Simulation summary

crystal	space group	case	method	E_ads(H) on an anion [eV]
Cr2ZrO8	Pmn21	(010) surface, on: anion	DFT (r2SCAN)	-0.80